According to r²SCAN-D4//ωB97X-D3(BJ), dissociative attachment of a free electron to an isolated RuH molecule producing Ru and H⁻ (remark: not checked against measurements; an atom's spin-orbit lowering may be too small) has a minimum energy thermochemically required for the reaction at 0 K of 2.03 eV.

According to PBE0-D3(BJ)//ωB97X-D3(BJ), the gas-phase dissociative electron attachment e⁻ + SiH3(iPr-amd) → SiH2(iPr-amd) + H⁻ (iPr-amd: N,N'-diisopropylacetamidinato) (remark: not checked against measurements) has a minimum energy thermochemically required for the reaction at 0 K of 2.95 eV.

At the PBE0-D3(BJ)//ωB97X-D3(BJ) level, the gas-phase electron-impact reaction e + FeH₂(CO) → FeH₂⁺ + CO + 2e with rearrangement of the cation (remark: not checked against measurements; a ground state's spin is unsure) shows a minimum energy thermochemically required for the reaction at 0 K of 8.27 eV.

According to CCSD(T)//ωB97X-D3(BJ), the gas-phase dissociative ionization e⁻ + YCl2(NHMe) → YCl2 + NHMe⁺ (rearranged) + 2 e⁻ (remark: not checked against measurements) has a minimum energy thermochemically required for the reaction at 0 K of 10.02 eV.

At the B2GP-PLYP-D3(BJ)//ωB97X-D3(BJ) level, the gas-phase dissociative electron attachment e⁻ + Y(EtCp)2 → Y(EtCp) + EtCp⁻ (remark: not checked against measurements; a ground state's spin is unsure) shows a minimum energy thermochemically required for the reaction at 0 K of 2.50 eV.

According to B2GP-PLYP-D3(BJ)//ωB97X-D3(BJ), the gas-phase ion-pair formation e⁻ + NHiPr → NiPr⁺ (rearranged) + H⁻ + e⁻ (parent molecule: isopropylaminyl radical) (remark: not checked against measurements) has a minimum energy thermochemically required for the reaction at 0 K of 9.45 eV.

At the r²SCAN-D4//ωB97X-D3(BJ) level, the gas-phase dissociative electron attachment e⁻ + Sn(iPr)(NMe2) → Sn(iPr) + NMe2⁻ (remark: not checked against measurements) shows a minimum energy thermochemically required for the reaction at 0 K of 2.17 eV.

At the B2GP-PLYP-D3(BJ)//ωB97X-D3(BJ) level, the gas-phase dissociative ionization e⁻ + GeH2Et → GeHEt + H⁺ + 2 e⁻ (remark: not checked against measurements) shows a minimum energy thermochemically required for the reaction at 0 K of 15.92 eV.

At the ωB97M-V//ωB97X-D3(BJ) level, the gas-phase ion-pair formation e⁻ + MoCp(CO)3 → MoCp(CO)2⁻ + CO⁺ + e⁻ (remark: not checked against measurements) shows a minimum energy thermochemically required for the reaction at 0 K of 14.70 eV.

According to CCSD(T)//ωB97X-D3(BJ), the gas-phase dissociative ionization e⁻ + MoO2(OH) → MoO(OH)⁺ + O + 2 e⁻ (remark: not checked against measurements; some of this molecule's thresholds have a large triples correction) has a minimum energy thermochemically required for the reaction at 0 K of 14.38 eV.

According to ωB97M-V//ωB97X-D3(BJ), the gas-phase dissociative electron attachment e⁻ + MoO2Cl2(SMe2) → MoO2Cl(SMe2)⁻ + Cl (remark: not checked against measurements) has a minimum energy thermochemically required for the reaction at 0 K of 1.56 eV.

At the r²SCAN-D4//ωB97X-D3(BJ) level, the gas-phase reaction e + B(O)H → BH + O⁺ + 2e (remark: not checked against measurements) shows a minimum energy thermochemically required for the reaction at 0 K of 23.53 eV.

At the r²SCAN-D4//ωB97X-D3(BJ) level, the gas-phase dissociative ionization e⁻ + ScFCl2 → ScCl2⁺ + F + 2 e⁻ (remark: not checked against measurements) shows a minimum energy thermochemically required for the reaction at 0 K of 13.78 eV.

According to B2GP-PLYP-D3(BJ)//ωB97X-D3(BJ), the gas-phase ion-pair formation e⁻ + Sn(OH)(Me-amd) → Sn(OH)⁺ + Me-amd⁻ + e⁻ (Me-amd: N,N'-dimethylacetamidinato) (remark: not checked against measurements) has a minimum energy thermochemically required for the reaction at 0 K of 8.55 eV.

According to PBE0-D3(BJ)//ωB97X-D3(BJ), the gas-phase dissociative ionization e⁻ + MnI(CO)3 → MnI(CO)2 + CO⁺ + 2 e⁻ (remark: not checked against measurements; a ground state's spin is unsure) has a minimum energy thermochemically required for the reaction at 0 K of 14.70 eV.

At the CCSD(T)//ωB97X-D3(BJ) level, the gas-phase ion-pair formation e⁻ + SiH2(AsH3) → SiH(AsH3)⁺ + H⁻ + e⁻ (remark: not checked against measurements) shows a minimum energy thermochemically required for the reaction at 0 K of 9.32 eV.

According to B2GP-PLYP-D3(BJ)//ωB97X-D3(BJ), the gas-phase dissociative ionization e⁻ + SiH2Et → SiHEt⁺ + H + 2 e⁻ (remark: not checked against measurements) has a minimum energy thermochemically required for the reaction at 0 K of 10.87 eV.

According to B2GP-PLYP-D3(BJ)//ωB97X-D3(BJ), the gas-phase dissociative electron attachment e⁻ + NbCl5(AsH3) → NbCl4(AsH3) + Cl⁻ (remark: not checked against measurements) has a minimum energy thermochemically required for the reaction at 0 K of -0.44 eV.

At the B2GP-PLYP-D3(BJ)//ωB97X-D3(BJ) level, the gas-phase DEA reaction C₂HF₅ + e⁻ → CF₃CHF + F⁻ (parent molecule: pentafluoroethane) (remark: not checked against measurements) shows a minimum energy thermochemically required for the reaction at 0 K of 1.58 eV.

At the PBE0-D3(BJ)//ωB97X-D3(BJ) level, the gas-phase ion-pair formation e⁻ + Si(nPr) → Si⁻ + nPr⁺ (rearranged) + e⁻ (remark: not checked against measurements) shows a minimum energy thermochemically required for the reaction at 0 K of 8.56 eV.

According to PBE0-D3(BJ)//ωB97X-D3(BJ), the gas-phase reaction e + CF₃Br → CF₂Br + F⁺ + 2e has a minimum energy thermochemically required for the reaction at 0 K of 22.48 eV.

At the r²SCAN-D4//ωB97X-D3(BJ) level, the gas-phase dissociative ionization e⁻ + TiCl3(acac) → TiCl3 + acac⁺ (rearranged) + 2 e⁻ (acac: acetylacetonato) (remark: not checked against measurements) shows a minimum energy thermochemically required for the reaction at 0 K of 12.49 eV.

According to PBE0-D3(BJ)//ωB97X-D3(BJ), the gas-phase dissociative ionization e⁻ + SbH2Me → SbH2⁺ + CH3 + 2 e⁻ (remark: not checked against measurements) has a minimum energy thermochemically required for the reaction at 0 K of 11.09 eV.

At the CCSD(T)//ωB97X-D3(BJ) level, the gas-phase reaction e + HfOI₂ → HfOI + I⁺ + 2e (remark: not checked against measurements; includes a large, rough spin-orbit shift) shows a minimum energy thermochemically required for the reaction at 0 K of 13.83 eV.

At the CCSD(T)//ωB97X-D3(BJ) level, the gas-phase dissociative electron attachment e⁻ + GeCl2(OMe) → GeCl(OMe)⁻ + Cl (remark: not checked against measurements) shows a minimum energy thermochemically required for the reaction at 0 K of 1.00 eV.

According to ωB97M-V//ωB97X-D3(BJ), the gas-phase dissociative ionization e⁻ + TiMeF3 → TiF3 + CH3⁺ + 2 e⁻ (remark: not checked against measurements) has a minimum energy thermochemically required for the reaction at 0 K of 12.12 eV.

According to r²SCAN-D4//ωB97X-D3(BJ), the gas-phase reaction e + VCl₃(NCO) → VCl₂(NCO) + Cl⁺ + 2e (remark: not checked against measurements) has a minimum energy thermochemically required for the reaction at 0 K of 16.54 eV.

At the r²SCAN-D4//ωB97X-D3(BJ) level, the electron-impact fragmentation of SbFCl₂ gas into the cation SbCl₂⁺ and the atomic anion F⁻ (remark: not checked against measurements) shows a minimum energy thermochemically required for the reaction at 0 K of 9.68 eV.

According to r²SCAN-D4//ωB97X-D3(BJ), the gas-phase dissociative electron attachment e⁻ + Zr(OtBu) → Zr⁻ + OtBu (remark: not checked against measurements; an atom's spin-orbit lowering may be too small) has a minimum energy thermochemically required for the reaction at 0 K of 4.18 eV.

At the B2GP-PLYP-D3(BJ)//ωB97X-D3(BJ) level, the gas-phase dissociative electron attachment e⁻ + AlHPh → AlPh + H⁻ (remark: not checked against measurements) shows a minimum energy thermochemically required for the reaction at 0 K of 1.42 eV.

At the PBE0-D3(BJ)//ωB97X-D3(BJ) level, the electron-impact fragmentation of InH(NH₂)₂ gas into the cation In(NH₂)₂⁺ and the atomic anion H⁻ (remark: not checked against measurements) shows a minimum energy thermochemically required for the reaction at 0 K of 8.96 eV.

At the r²SCAN-D4//ωB97X-D3(BJ) level, the gas-phase dissociative ionization e⁻ + RuMeCl2 → RuMeCl + Cl⁺ + 2 e⁻ (remark: not checked against measurements; a ground state's spin is unsure) shows a minimum energy thermochemically required for the reaction at 0 K of 16.91 eV.